First-principles data

crystal, space group, system, experiment, theory, remark, result
bismuth oxide fluoride, #166, shear strain of +4.5% between the [1-100] and [0001] directions, "unstrained BiOF (zavaritskite, P4/nmm): refractive index = 2.213 (at 589 nm)", HSE06+BSE, -, binding energy of the lowest direct exciton 0.429 eV; refractive index at 589 nm with excitons 2.339
Ba2MgBi2, Cmc21, -, -, r2SCAN meta-GGA, -, electron effective mass 0.13 m_e
Ti4CoCu8Al3, P4/mmm, at 12 GPa, -, optB88-vdW, -, magnetic moment 0.2 μB/atom
CuAgSn, R-3m, -, -, SOGGA11, -, volume 21 Å³/atom
silicon-II, -, -, Si (Fd-3m): refractive index = 3.44 (bulk), DFT (PBEsol), -, reflectance at 589 nm 71.10 %; refractive index at 589 nm 4.750; refractive index at 193 nm 0.406; extinction coefficient at 193 nm 2.817
WFe₃Ni₄, #139, -, -, r2SCAN meta-GGA, -, magnetic moment 1.2 μB/atom
BaCo3Cu2, P6/mmm, -, -, MACE-MPA-0 (machine-learned potential), -, formation energy 0.3 eV/atom
Ag₃Au₃In₂, #5, +3% isotropic strain within the (001) plane, -, MACE-MPA-0 (machine-learned potential), -, "energy relative to the unstrained cell 9.467 meV/atom; mean in-plane stress, positive in tension 2.657 GPa"
Co2Pt2Ni3, C2/m, -, -, r2SCAN meta-GGA, -, volume 12 Å³/atom
TiRhCo₂, #123, -, -, DFT (PBEsol), -, bulk modulus 246 GPa
CmO₂, #225, -, -, PBEsol+U, doubtful, density of states within about 0.2 eV of the Fermi level 0.577 states/eV per atom; mean Fermi velocity 2.209 10⁵ m/s; spin polarisation near the Fermi level 100 %
Cd₂SeTe, #115, -, -, DFT-LDA, -, volume 30 Å³/atom